Computed values

When the second transition state of F⁻ attack on the MoO3 model cluster MoO2(OH)-OMoO2OH in aqueous solution (Mo–O cleavage pathway) (no further explicit waters, etchant at 1 mol/L, a path on which the metal first binds the new group; at this point: Mo-O breaks) is calculated with B3LYP-D4/C-PCM (remark: the vibrations don't confirm a saddle), the length of the Mo–O bond to the leaving group is 3.142 angstrom and the magnitude of the imaginary vibrational frequency is 24 cm⁻¹.
We ran B3LYP-D4/C-PCM on TS2 (aqueous Mo–O cleavage by HF2⁻, MoO2(OH)-OMoO2OH cluster model of MoO3) (2 further explicit waters, etchant at 1 mol/L, a path on which the metal first binds the new group; at this point: Mo-F forms and H transfer) and found that its length of the Mo–O bond to the leaving group is 1.933 angstrom, its magnitude of the imaginary vibrational frequency is 274 cm⁻¹, its r(Mo–F, forming) is 2.473 angstrom and its ∠(incoming group···central atom–leaving group) is 82 deg.